Calculated properties

Formula & Symmetry & Case & experiment & Method & Remark & Electron work function [eV] \\
\hline
Cu(320) slab & Fm$\bar{3}$m & unreconstructed (110) vicinal & Cu (Fm-3m): work function 4.48 eV & LDA on rescaled PBEsol geometries & not checked against measurements & 4.70 \\
hafnium silicide (HfSi) & Pnma & (210)-oriented surface, outer planes as cut: Si2/Si2/Hf2/Hf2 at depths of 0.0/1.7/1.9/2.4 Å, axes: 6.9 × 3.8 × 5.2 Å & - & optB88-vdW//rev-vdW-DF2 & not checked against measurements & 5.10 \\